Simulation summary

amorphous Co71Ta20Hf9 by r2SCAN (remark: a learned potential made the glass) → phonon heat capacity Cv(500 K) in the harmonic approximation 0.258 J g⁻¹ K⁻¹, phonon heat capacity Cv(600 K) in the harmonic approximation 0.260 J g⁻¹ K⁻¹
(In2O3)0.667(ZrO2)0.2(HfO2)0.133 glass by r2SCAN+rVV10 (remark: a learned potential made the glass) → phonon heat capacity Cv(500 K) in the harmonic approximation 0.414 J g⁻¹ K⁻¹, phonon heat capacity Cv(600 K) in the harmonic approximation 0.425 J g⁻¹ K⁻¹
(HfO2)0.728(Y2O3)0.156(SiO2)0.116 glass by r2SCAN+rVV10 (remark: a learned potential made the glass) → phonon heat capacity Cv(100 K) in the harmonic approximation 0.133 J g⁻¹ K⁻¹, phonon heat capacity Cv(150 K) in the harmonic approximation 0.199 J g⁻¹ K⁻¹, phonon heat capacity Cv(200 K) in the harmonic approximation 0.251 J g⁻¹ K⁻¹, phonon heat capacity Cv(250 K) in the harmonic approximation 0.289 J g⁻¹ K⁻¹, phonon heat capacity Cv(300 K) in the harmonic approximation 0.317 J g⁻¹ K⁻¹, phonon heat capacity Cv(400 K) in the harmonic approximation 0.354 J g⁻¹ K⁻¹
(SnO2)0.802(Ga2O3)0.07(ZnO)0.128 glass by r2SCAN+rVV10 (remark: a learned potential made the glass) → phonon heat capacity Cv(500 K) in the harmonic approximation 0.464 J g⁻¹ K⁻¹, phonon heat capacity Cv(600 K) in the harmonic approximation 0.480 J g⁻¹ K⁻¹
Si0.68B0.32O0.74N0.74 glass by r2SCAN+rVV10 (remark: a learned potential made the glass) → phonon heat capacity Cv(100 K) in the harmonic approximation 0.219 J g⁻¹ K⁻¹, phonon heat capacity Cv(150 K) in the harmonic approximation 0.375 J g⁻¹ K⁻¹, phonon heat capacity Cv(200 K) in the harmonic approximation 0.517 J g⁻¹ K⁻¹, phonon heat capacity Cv(250 K) in the harmonic approximation 0.641 J g⁻¹ K⁻¹, phonon heat capacity Cv(300 K) in the harmonic approximation 0.749 J g⁻¹ K⁻¹, phonon heat capacity Cv(400 K) in the harmonic approximation 0.916 J g⁻¹ K⁻¹
amorphous In88Si6Sn6 oxide by r2SCAN+rVV10 (remark: a learned potential made the glass) → phonon heat capacity Cv(500 K) in the harmonic approximation 0.428 J g⁻¹ K⁻¹, phonon heat capacity Cv(600 K) in the harmonic approximation 0.441 J g⁻¹ K⁻¹
LaO1.07N0.29 glass by r2SCAN+rVV10 (remark: a learned potential made the glass) → phonon heat capacity Cv(500 K) in the harmonic approximation 0.348 J g⁻¹ K⁻¹, phonon heat capacity Cv(600 K) in the harmonic approximation 0.354 J g⁻¹ K⁻¹
(HfO2)0.964(La2O3)0.036 glass by r2SCAN+rVV10 (remark: a learned potential made the glass) → phonon heat capacity Cv(100 K) in the harmonic approximation 0.118 J g⁻¹ K⁻¹, phonon heat capacity Cv(150 K) in the harmonic approximation 0.173 J g⁻¹ K⁻¹, phonon heat capacity Cv(200 K) in the harmonic approximation 0.216 J g⁻¹ K⁻¹, phonon heat capacity Cv(250 K) in the harmonic approximation 0.249 J g⁻¹ K⁻¹, phonon heat capacity Cv(300 K) in the harmonic approximation 0.273 J g⁻¹ K⁻¹, phonon heat capacity Cv(400 K) in the harmonic approximation 0.303 J g⁻¹ K⁻¹
amorphous Zn74W20In6 oxide by r2SCAN+rVV10 (remark: a learned potential made the glass) → phonon heat capacity Cv(100 K) in the harmonic approximation 0.205 J g⁻¹ K⁻¹, phonon heat capacity Cv(150 K) in the harmonic approximation 0.281 J g⁻¹ K⁻¹, phonon heat capacity Cv(200 K) in the harmonic approximation 0.338 J g⁻¹ K⁻¹, phonon heat capacity Cv(250 K) in the harmonic approximation 0.380 J g⁻¹ K⁻¹, phonon heat capacity Cv(300 K) in the harmonic approximation 0.410 J g⁻¹ K⁻¹, phonon heat capacity Cv(400 K) in the harmonic approximation 0.451 J g⁻¹ K⁻¹
amorphous Ti30Nb27Zr24Si19 oxide by r2SCAN+rVV10 (remark: a learned potential made the glass) → phonon heat capacity Cv(500 K) in the harmonic approximation 0.669 J g⁻¹ K⁻¹, phonon heat capacity Cv(600 K) in the harmonic approximation 0.697 J g⁻¹ K⁻¹
(Al2O3)0.546(SiO2)0.319(La2O3)0.134 glass by r2SCAN+rVV10 (remark: a learned potential made the glass) → phonon heat capacity Cv(500 K) in the harmonic approximation 0.765 J g⁻¹ K⁻¹, phonon heat capacity Cv(600 K) in the harmonic approximation 0.804 J g⁻¹ K⁻¹
(ZrO2)0.969(Sc2O3)0.031 glass by r2SCAN+rVV10 (remark: a learned potential made the glass) → phonon heat capacity Cv(500 K) in the harmonic approximation 0.553 J g⁻¹ K⁻¹, phonon heat capacity Cv(600 K) in the harmonic approximation 0.571 J g⁻¹ K⁻¹
B50Si50 glass (ρ = 2.318 g/cm³) by r2SCAN+rVV10 (remark: a learned potential made the glass) → phonon heat capacity Cv(100 K) in the harmonic approximation 0.273 J g⁻¹ K⁻¹, phonon heat capacity Cv(150 K) in the harmonic approximation 0.470 J g⁻¹ K⁻¹, phonon heat capacity Cv(200 K) in the harmonic approximation 0.636 J g⁻¹ K⁻¹, phonon heat capacity Cv(250 K) in the harmonic approximation 0.767 J g⁻¹ K⁻¹, phonon heat capacity Cv(300 K) in the harmonic approximation 0.869 J g⁻¹ K⁻¹, phonon heat capacity Cv(400 K) in the harmonic approximation 1.01 J g⁻¹ K⁻¹
C59Si23N18 glass (ρ = 2.581 g/cm³) by r2SCAN+rVV10 (remark: a learned potential made the glass) → phonon heat capacity Cv(100 K) in the harmonic approximation 0.149 J g⁻¹ K⁻¹, phonon heat capacity Cv(150 K) in the harmonic approximation 0.306 J g⁻¹ K⁻¹, phonon heat capacity Cv(200 K) in the harmonic approximation 0.464 J g⁻¹ K⁻¹, phonon heat capacity Cv(250 K) in the harmonic approximation 0.610 J g⁻¹ K⁻¹, phonon heat capacity Cv(300 K) in the harmonic approximation 0.739 J g⁻¹ K⁻¹, phonon heat capacity Cv(400 K) in the harmonic approximation 0.945 J g⁻¹ K⁻¹
SnO2–Ga2O3–In2O3 glass (78.8 mol% SnO2, 17.6 mol% Ga2O3, 3.6 mol% In2O3) by r2SCAN+rVV10 (remark: a learned potential made the glass) → phonon heat capacity Cv(500 K) in the harmonic approximation 0.469 J g⁻¹ K⁻¹, phonon heat capacity Cv(600 K) in the harmonic approximation 0.486 J g⁻¹ K⁻¹
(HfO2)0.742(Ta2O5)0.138(Al2O3)0.119 glass by r2SCAN+rVV10 (remark: a learned potential made the glass) → phonon heat capacity Cv(100 K) in the harmonic approximation 0.121 J g⁻¹ K⁻¹, phonon heat capacity Cv(150 K) in the harmonic approximation 0.184 J g⁻¹ K⁻¹, phonon heat capacity Cv(200 K) in the harmonic approximation 0.234 J g⁻¹ K⁻¹, phonon heat capacity Cv(250 K) in the harmonic approximation 0.273 J g⁻¹ K⁻¹, phonon heat capacity Cv(300 K) in the harmonic approximation 0.302 J g⁻¹ K⁻¹, phonon heat capacity Cv(400 K) in the harmonic approximation 0.340 J g⁻¹ K⁻¹